| compound | space group | method | magnetic moment per atom [Bohr magnetons per atom] |
|---|---|---|---|
| cubic Ni3MnO4 | Pm-3m | r2SCAN+U | 0.00 |
| triclinic Al2Si2B2O5N2(PO4)(OH) | P1 | r²SCAN | 0.00 |
| tetragonal W5Ge3 | P4/mmm | r²SCAN | 0.00 |
| orthorhombic BaSiTeSe2 | Pnma | r²SCAN | 0.00 |
| rhombohedral Al8C3N4 | R-3m | r²SCAN | 0.00 |
| Y2Si3 | Immm | r2SCAN+rVV10 | 0.00 |
| tetragonal Cu2SiO3 | P41 | HSE06 | 0.00 |
| Mg3Pd4Sb | Im-3m | OFR2 | 0.00 |